Within r²SCAN, a defect pair of N incorporated on the O sublattice and C incorporated on the O sublattice (N_O–C_O) in c-indium oxide (charge +3, C1 symmetry, atom: the defect's C, with 1 N, 2 O and 1 In as neighbours) is found to have a single-atom (Einstein) wavenumber (stiffest axis, with all other atoms held) of 1287 cm-1, a single-atom (Einstein) wavenumber (middle axis, with all other atoms held) of 1039 cm-1 and a single-atom (Einstein) wavenumber (softest axis, with all other atoms held) of 714 cm-1. Within r²SCAN, an In atom (bonded to 5 O; 3.84 Å from the defect) at an O vacancy (charge 0; the missing O was bonded to 1 In and 3 Ga; nearest metals In at 1.5 Å, Ga at 1.6 Å, Ga at 2.7 Å, Ga at 2.7 Å and Ga at 3.1 Å) in amorphous In-Ga oxide (In:Ga = 1:1) (remark: not checked against measurements; a learned potential made the glass; includes a lasting rearrangement of the glass; with the core hole its sign may differ) is found to have an initial-state In 1s binding-energy shift (relative to its element's mean in the defect-free film) of 0.17 eV and an initial-state In 1s binding-energy shift (relative to the same atom without the defect) of -0.08 eV. Within rev-vdW-DF2//r2SCAN+rVV10, the reaction Al* + F* + HNMe2(g) → Al(NMe2)* + HF(g) at a top Al atom (originally bonded to 3 F and 3 O) on α-Al2O3(0001) slab with a fluorinated surface holding 10.2 F per nm² (surface: rebuilt, cell area: 1.37 nm²) (remark: not checked against measurements; the starting site has a lower form; the surface has many rebuilt forms, and lower ones may exist) is found to have a reaction energy of the ligand's uptake of 0.01 eV. A surface Ti atom (bonded to 5 N, and to C of the adsorbate; 0.1 Å below the adsorbate-free surface's top heavy atom; one of 2 alike) beside intact adsorbed CoCp(CO)2 on clean TiN(100) (areal coverage of 0.86 per square nanometer) was studied in r2SCAN ΔSCF on r2SCAN+rVV10 geometries (remark: its lab check passed, but had no case like this; partly dissociated, with a bond stretched by over 18%; its calibration, in a metal, may not carry over), where its core-level Ti 2p3/2 binding energy (from the Fermi level, calibrated to one measured line) equals 454.85 eV. gaseous Mo(CO)(CNMe) (name: carbonyl(methyl isocyanide)molybdenum) was studied in ωB97M-V//ωB97X-D3(BJ) (remark: a ground state's spin is unsure), where its electronic energy of the quintet relative to the triplet equals 0.13 eV. An O atom (bonded to 1 In and 2 Ga; 3.65 Å from the defect) at interstitial H (charge +1; as a hydroxyl; nearest metals Ga at 2.5 Å, In at 2.7 Å, Ga at 2.8 Å, In at 3.1 Å and Ga at 3.2 Å) in In-Ga-Zn oxide (amorphous, 1:4:1 metal atomic ratio) was studied in r²SCAN (remark: such values missed their lab check; a learned potential made the glass), where its quadrupole coupling C_Q of ¹⁷O equals 2.51 MHz and its field-gradient asymmetry η equals 0.86. Within optB88-vdW//rev-vdW-DF2, the reaction cyclo[C(CHCH3)CHCHCHCHCH]* → cyclo[C(CHCH2)CHCHCHCHCH]* + H* on Ru(0001) precovered with 2.0 CN per nm² (A = 1.02 nm²) (remark: the same calculation in rev-vdW-DF2 missed its lab check on clean surfaces' barriers) is found to have an activation barrier from the adsorbed reactant of 0.79 eV, a reverse activation barrier from the separately adsorbed products of 0.97 eV and an energy of the transition state less that on the clean surface, both relative to the gas of -0.23 eV. Within DD-RSH-CAM, Re on Si's site in beta-Si3N4 (P63/m) (remark: spin-orbit coupling matters here, and is left out; less sure for a partly filled d or f shell) is found to have a transition level above valence band (-1/-4) of 5.43 eV and a transition level below conduction band (-1/-4) of 1.45 eV. Within r2SCAN+rVV10, the etch step (*Ge)Si(OH)3 + H2O(g) → *GeH + Si(OH)4(g) (H2O breaking the last Si-Ge back bond; once the site has reacted with 2 H2O) on H/Si0.5Ge0.5(100)-(2×1) at a coverage of one H on each dimer atom (at the silicon atom originally bound to oxygen at 1.63, 1.64 and 1.64 Å and to germanium at 2.39 Å, with the 2.39 Å bond being cleaved, 1.22 nm² slab model) (remark: one random arrangement of the alloy) is found to have a zero-point correction to the activation barrier (from the adsorbed state) of 0.02 eV, a zero-point correction to the transition-state energy (relative to the separated reactants) of 0.12 eV and a zero-point correction to the adsorption energy before reaction of 0.1 eV. Within r2SCAN+rVV10, a full inhibitor layer of aniline (bound by aniline → C6H6N* + H*, opening a bond of the surface) on Si(100)-2×1:H, with a single H on every dimer atom (grafting density 3.4 molecules/nm², 1.18 nm² simulation cell) (remark: this layer may not form) is found to have a mean length of the N-Si bonds to the surface of 1.75 Å, a mean Bader charge of a molecule's largest adsorbed fragment of -0.78 e and a change in the cell's dipole moment from the uninhibited surface (positive if its positive end points outward) of 0.09 e Å. MoO2(HBr)(NH2)Br* → MoO2(NH2)Br* + HBr* on the Mo/N-terminated β-Mo2N(001) surface was studied in harmonic transition-state theory on optB88-vdW//rev-vdW-DF2 (remark: the same calculation in rev-vdW-DF2 missed its lab check on barriers; the barrier may be far too high, as the path may not begin at the reactant's lowest pose; no saddle, as the path falls straight to the products), where its log10 of the forward rate constant in s⁻¹ (200 °C) equals -17.3, its log10 of the forward rate constant in s⁻¹ (300 °C) equals -12.2, its log10 of the forward rate constant in s⁻¹ (400 °C) equals -8.6 and its log10 of the backward rate constant in s⁻¹ (300 °C, per site at unit coverages) equals -13.7. dimethylaluminium chloride adsorbed on Ge(100)-(2×1) terminated by one H on each dimer atom (molecular adsorption, coverage 0.78 nm⁻²) was studied in RPA+rSE@PBEsol//r2SCAN+rVV10 (remark: not checked against measurements; counts from the monomer, though the vapour can be largely dimers), where its adsorption energy (negative if bound) equals -0.70 eV. Within LAK on r2SCAN geometries, an In atom (neighbours O at 2.06, 2.10, 2.15 and 2.16 Å; nearest metal Zn at 2.91 Å; 1.86 Å from the defect) at an O vacancy holding one H (charge 0; as H on metal; the missing O was bonded to 1 In and 2 Zn; nearest metals Zn at 1.8 Å, In at 1.9 Å, Zn at 2.1 Å, Zn at 2.5 Å and Zn at 3.2 Å) in low-density amorphous InGaZnO4 (5.24 g/cm³) (remark: not checked against measurements; a learned potential made the glass; the isotropic part lacks core polarization; this form is never the stable one in HSE06) is found to have an isotropic ¹¹⁵In hyperfine coupling of 928 MHz, a principal ¹¹⁵In hyperfine value (smallest in size) of 873 MHz, a principal ¹¹⁵In hyperfine value (middle in size) of 880 MHz and a principal ¹¹⁵In hyperfine value (largest in size) of 1030 MHz. Within r²SCAN, a Hf-site vacancy (V_Hf) in m-hafnium oxide (N↑ − N↓ equivalent to 1 μB at q = +1 and 0 μB at q = 0) (remark: the same atoms are lower as another defect; this method missed its lab check) is found to have a transition level above valence band (+1/0) of 0.11 eV and a transition level below conduction band (+1/0) of 4.48 eV. the surface reaction BCl2_ads → BCl_ads + Cl_ads on single-crystal W(110) was studied in harmonic transition-state theory on r2SCAN+rVV10//rev-vdW-DF2 (remark: the same calculation in rev-vdW-DF2 missed its lab check on barriers), where its log10 of the forward rate constant in s⁻¹ (200 °C) equals 12.3, its log10 of the forward rate constant in s⁻¹ (300 °C) equals 12.5, its log10 of the forward rate constant in s⁻¹ (400 °C) equals 12.5 and its log10 of the backward rate constant in s⁻¹ (300 °C, per site at unit coverages) equals 0.6. the second transition state in the aqueous cleavage of the B-N bond of B(NH2)(OH)-NHB(NH2)2 (a cluster model of boron nitride) by HF with H3O⁺ (3 further explicit waters, etchant at 1 mol/L, its parts already together, associative path; at this point: 3 H transfers) was studied in B3LYP-D4/C-PCM, where its B-N distance (bond to the leaving group) equals 1.516 Å and its magnitude of the imaginary frequency equals 747 cm-1.